zinc-blende gallium(III) arsenide, Mg_Ga-Be_Ga associate
functional: r2SCAN meta-GGA
lowest total energy found for defects 5.67 Å apart minus that of the nearest pair in the -2 charge state: -0.07 eV

monoclinic zirconium oxide [#14], v_O-La_Zr associate
functional: r2SCAN meta-GGA
lowest total energy found for defects 3.61 Å apart minus that of the nearest pair in the +1 charge state: 0.64 eV
lowest total energy found for defects 3.75 Å apart minus that of the nearest pair in the +1 charge state: 0.92 eV
lowest total energy found for defects 3.96 Å apart minus that of the nearest pair in the +1 charge state: 0.75 eV
lowest total energy found for defects 4.31 Å apart minus that of the nearest pair in the +1 charge state: 0.90 eV
lowest total energy found for defects 4.57 Å apart minus that of the nearest pair in the +1 charge state: 0.84 eV
lowest total energy found for defects 4.81 Å apart minus that of the nearest pair in the +1 charge state: 0.77 eV

2H-aluminium nitride, Sc_Al-Ca_Al associate
functional: r2SCAN meta-GGA
lowest total energy found for defects 4.37 Å apart minus that of the nearest pair in the -1 charge state: -0.04 eV

monoclinic gallia, N_O-Li_Ga associate
functional: r2SCAN meta-GGA
lowest total energy found for defects 3.64 Å apart minus that of the nearest pair in the -3 charge state: -0.76 eV